First-principles data

substrate-free ZrO<sub>2</sub> film 5 cation layers thick, cut parallel to the (111) plane of the non-polar Pbcn crystal, indexed on a 5.0 × 5.6 × 5.2 Å cell, with 1 HF taken up on each face per 48 Å² cell by r²SCAN on r²SCAN+rVV10 geometries (remark: not checked against measurements; the Pbcn crystal isn't quite a minimum; it may have no barrier to the lower form; only metastable) → γ<sub>surf</sub> (mean of both faces, relative to the crystal and free HF at 0 K) 0.52 J m-2, energy measured from the monoclinic (P21/c) bulk and a reservoir of free HF at 0 K 281.4 meV per cation, E<sub>ads</sub> per HF on the clean slab (negative if exothermic) -2.424 eV
a free-standing (100) film of 6 cation layers cut from monoclinic (P21/c) HfO2, with 1 × (O replaced by 2 Cl) on each face per 27 Å² cell by LDA on r²SCAN+rVV10 geometries (remark: not checked against measurements) → γ<sub>surf</sub> (mean of both faces, relative to the crystal and free HCl and H2O at 0 K) 1.15 J m-2, energy with respect to the bulk monoclinic (P21/c) phase and isolated HCl and H<sub>2</sub>O molecules at 0 K 324.9 meV per cation, formation energy of the Cl-substituted slab from the clean slab and HCl with loss of H<sub>2</sub>O, per O replaced by 2 Cl (negative if favourable) -1.506 eV, absolute value of the vacuum-level discontinuity across the film 0.00 eV
free-standing Hf<sub>0.5</sub>Zr<sub>0.5</sub>O<sub>2</sub> slab (parent phase: monoclinic P21/c, orientation: (111), cation layers: 5), Hf and Zr in alternate planes, at +3% biaxial strain, bare by r²SCAN on r²SCAN+rVV10 geometries (remark: not checked against measurements) → γ<sub>surf</sub> (mean of both faces, relative to the equally strained crystal) 1.51 J m-2, total energy minus that of the strain-free bulk P21/c structure 536.5 meV per cation, energy of the equally strained parent crystal relative to the unstrained bulk monoclinic (P21/c) phase 47.6 meV per cation, absolute value of the vacuum-level discontinuity across the film 0.02 eV
Rh<sub>2</sub>Si (space group Pnma), (110) facet, outer planes as cut: Si/Rh/Rh/Rh at depths of 0.0/0.2/0.6/0.8 Å, axes: 5.5 × 3.9 × 7.4 Å by r²SCAN+rVV10//rev-vdW-DF2 (remark: not checked against measurements) → γ<sub>surf</sub> 2.57 J m-2
substrate-free ultrathin film of anatase-type TiO<sub>2</sub> (parent space group I41/amd, (112) orientation, 6 cation layers), with 1 × (O replaced by NH) on each face per 29 Å² cell by r²SCAN on r²SCAN+rVV10 geometries (remark: not checked against measurements) → γ<sub>surf</sub> (mean of both faces, relative to the crystal and free NH3 and H2O at 0 K) 1.61 J m-2, reaction energy relative to the bare film per O replaced by NH, with NH<sub>3</sub> consumed and H<sub>2</sub>O released (negative if favorable) 1.123 eV
a free-standing (101) film of 6 cation layers cut from rutile (P42/mnm) SnO2, with 3 HF taken up on each face per 27 Å² cell by r²SCAN+rVV10 (remark: not checked against measurements) → γ<sub>surf</sub> (mean of both faces, relative to the crystal and free HF at 0 K) -1.00 J m-2, excess energy over bulk rutile (space group P42/mnm) and isolated HF at 0 K -281.7 meV per cation, E<sub>ads</sub> per HF on the clean slab (negative if exothermic) -1.656 eV